Si$_{6}$CSnGe$_{4}$ (Cm, No. 8) by PBEsol (remark: doubtful: it includes the strain energy of another functional's geometry) => energy of mixing ΔE$_{mix}$ (reference states: Si$_{6}$CSn$_{5}$ and Si$_{6}$CGe$_{5}$, both in space group Cm) 16.21 meV/atom